the reaction Al(N(CH3)2)3* → Al(N(CH3)2)2* + N(CH3)2* on Al-terminated RuAl(100) precovered with 1.9 dmbd per nm², 1.61 nm² cell, dmbd: 2,3-dimethylbutadiene by harmonic transition-state theory on r²SCAN+rVV10//rev-vdW-DF2 (remark: the same calculation in rev-vdW-DF2 missed its lab check on clean surfaces' barriers; the layer rearranges into a higher form than its reference, and a lower one may exist; may be too fast, as any rise to the separated fragments isn't counted) -> lg(k_fwd/s⁻¹) at 200 °C -7.7, lg(k_fwd/s⁻¹) at 300 °C -4.8, lg(k_fwd/s⁻¹) at 400 °C -2.8, log10 of the reactive sticking coefficient at 300 °C, neglecting site blocking by the layer -15.5
amorphous In-Ga oxide (In:Ga = 1:5), O atom (bonded to 1 In and 2 Ga; 2.42 Å from the defect) at an O vacancy holding one H (charge -1; as H on metal; the missing O was bonded to 1 In and 2 Ga; nearest metals Ga at 1.7 Å, In at 1.9 Å, Ga at 2.1 Å, Ga at 3.1 Å and Ga at 3.6 Å) by HSE06 on r²SCAN geometries (remark: such values missed their lab check; a learned potential made the glass; metals trap two of the electrons, and in HSE06 such forms are almost never as stable as charge +1) -> C_Q (e²qQ/h) of ¹⁷O 6.30 MHz